Calculated properties

cubic LaCu2In in Fm-3m, No. 225 by DFT (r2SCAN) → mean on site force constant (La) 130 N/m, mean on site force constant (Cu) 31 N/m, mean on site force constant (In) 69 N/m